Simulation summary

With HSE06, we obtain for Ag_Hf in baddeleyite-type hafnium dioxide (net spin 1 μB at charge +2 and 0 μB at charge +1, in a metastable form at charge +1) (remark: the host also self-traps holes; such barriers missed their lab check, and real ones can be far lower) a hole capture barrier Eb (classical, CCD, initial charge state q = +1) of 0.16 eV. Calculations on the Ge_Si–V_N complex in beta-trisilicon tetranitride [No. 176] (on the N site with 3 Si neighbours at a mean 1.74 Å, net spin 1 μB at charge -2 and 0 μB at charge -3, in a metastable form at charge -2) with DD-r2SCAN (remark: it has rearranged away from the named sites; the carrier changes its orbital on the way; such barriers missed their lab check, and real ones can be far lower) yield a classical barrier for electron capture at charge state -2 (configuration-coordinate diagram) of 0.32 eV and a ΔEb for e⁻ capture (Marcus), initial charge state -2 of 0.29 eV.